Simulation summary

Crystal & Symmetry & System & Functional & Remark & Result \\
\hline
C1 Mo2 N3 Ti2 & P3m1, #156 & tin dopant on a titanium site (next to 3 C and 3 N), substituted fraction x = 1/8 & r2SCAN & doubtful: the cells may differ in a second way, such as a distortion that only some of them made, so their differences needn't come from the stated change & density of states within about 0.4 eV of the Fermi level 0.349 states/eV per atom; spin polarisation near the Fermi level -0.93 %; net spin moment of the cell 3.108 μB \\
PtAg₃ intermetallic & P6̄m2, #187 & nickel dopant on a platinum site, substituted fraction x = 1/9 & HISS & - & density of states within about 0.4 eV of the Fermi level 0.276 states/eV per atom \\
As1 Cu3 S4 & I4̄2m, #121 & magnesium dopant on a copper site (site 1 of 2), substituted fraction x = 1/15 & r2SCAN & - & substitution energy -1.67 eV \\
Cd2 S2 Te1 Zn1 & P3m1, #156 & (112̄0) slab, 6.2 Å thick & vdW-DF2 & - & electron affinity 4.50 eV \\
magnesium germanide Mg₃Ge₂ & P4₃2₁2, #96 & (100) slab, 8.0 Å thick & TM & - & work function 3.81 eV \\
yttrium iridium germanide YIrGe & Pnma, #62 & (010) slab, 8.5 Å thick & HISS & - & density of states within about 0.2 eV of the Fermi level 0.374 states/eV per atom \\
V₉Ir intermetallic & C2/m, #12 & (110) slab, 7.9 Å thick & r2SCAN & - & surface energy 3.05 J/m2 \\
YScCu intermetallic & I4mm, #107 & - & OFR2 & doubtful: it includes the strain energy of another functional's geometry & energy of formation -0.12 eV/atom \\